## NaHg2AcF8 [P2/m, #10]
r2SCAN meta-GGA results
energy of formation: -2.76 eV per atom

## La3MgPt2AuIn2 [Amm2]
r2SCAN meta-GGA results
resistivity times mean free path along worst axis: 30.5 ×10⁻¹⁶ Ω m²

## La2IrZn3Ga4 [P-4m2, #115]
r2SCAN meta-GGA results
energy of formation: -0.59 eV per atom

## MgTiCu4In2 [P4/mmm, #123]
r2SCAN meta-GGA results
elastic constant (C11): 202 GPa
elastic constant (C12): 24.5 GPa
elastic constant (C13): 94.2 GPa
elastic constant (C33): 135 GPa
elastic constant (C44): 72.3 GPa
elastic constant (C66): 19.5 GPa